DFT results

Task: estimate the PBEsol result for CdAl2O4 (I-4, #82) (at 4 GPa) (remark: doubtful).
Answer: hole conductivity effective mass (directional harmonic mean) 8.531 m_0

Task: estimate the PBEsol result for K2NbBiO6 (Fm-3m, #225) (remark: doubtful).
Answer: hole conductivity effective mass (directional harmonic mean) 1.408 m_0